Computed values

When the (110) surface of La3AlBr3 [I4132] is calculated with r2SCAN (remark: on (110), nearest to Al and La), the r2SCAN activation energy for dissociation of adsorbed H2 is 0.08 eV and the H2 dissociation TS energy (r2SCAN) is -0.14 eV.
We ran r2SCAN on the (11-20) surface plane of Rh5CuIn6 [P-3m1] (remark: on (11−20), next to Rh) and found that its r2SCAN activation energy for dissociation of adsorbed H2 is 0.02 eV, its H2 dissociation TS energy (r2SCAN) is -0.45 eV and its H2 dissociated-state energy with the fragments next to each other (r2SCAN meta-GGA) is -0.51 eV.
We ran r2SCAN on the (11-20) surface plane of Ga4Se3S [P63mc] (remark: on (11−20), next to Ga and Se) and found that its r2SCAN activation energy for dissociation of adsorbed H2 is 0.53 eV and its H2 dissociated-state energy with the fragments next to each other (r2SCAN meta-GGA) is -0.37 eV.
We ran r2SCAN on the (010) surface plane of Zr5Pd5Cu2Au8 [P2/c] (remark: on (010), nearest to Cu and Zr) and found that its r2SCAN activation energy for dissociation of adsorbed H2 is 0.31 eV and its H2 dissociation TS energy (r2SCAN) is -0.05 eV.
When the (110) surface of RuSbAs [Pmn21] is calculated with r2SCAN (remark: on (110), next to Ru), the r2SCAN activation energy for dissociation of adsorbed H2 is 0.12 eV, the H2 dissociation TS energy (r2SCAN) is -0.52 eV and the H2 dissociated-state energy with the fragments next to each other (r2SCAN meta-GGA) is -0.52 eV.
We ran r2SCAN on the (021) surface plane of FeRuGa6 [Cmmm] (remark: on (021), next to Ru) and found that its r2SCAN activation energy for dissociation of adsorbed H2 is 0.08 eV and its H2 dissociation TS energy (r2SCAN) is -0.73 eV.
When the (110) surface plane of TaW7 [Im-3m] is calculated with r2SCAN (remark: on the W side of (110), next to W), the r2SCAN activation energy for dissociation of adsorbed H2 is 0.00 eV, the H2 dissociated-state energy with the fragments next to each other (r2SCAN meta-GGA) is -1.73 eV and the H2 dissociation TS energy (r2SCAN) is -0.44 eV.
We ran r2SCAN on the (0001) surface of RhV7S14 [P-3] (remark: on the Rh side of (0001), next to Rh) and found that its r2SCAN activation energy for dissociation of adsorbed H2 is 0.21 eV, its H2 dissociation TS energy (r2SCAN) is -0.20 eV and its H2 dissociated-state energy with the fragments next to each other (r2SCAN meta-GGA) is -0.40 eV.